Simulation summary

LiLaCdP2 [Pmmm], Ga substituting for Cd, 16.7% Ga by PBEsol → electronic DOS in a window of about ±0.4 eV centered on the Fermi energy 0.290 states/eV per atom